At the transition-state theory on r2SCAN-D4//PBE0-D3(BJ) level, the gas-phase reaction AlMe2(OiPr) + NH3 → AlMe(NH2)(OiPr) + CH4 (remark: not checked against measurements; the barrier from the reactants' complex may be much higher) shows a log10 of the rate per molecule in s⁻¹ under 100 Pa of the co-reactant (200 °C) of 1.1, a log10 of the rate per molecule in s⁻¹ under 100 Pa of the co-reactant (300 °C) of 1.3 and a log10 of the rate per molecule in s⁻¹ under 100 Pa of the co-reactant (400 °C) of 1.5.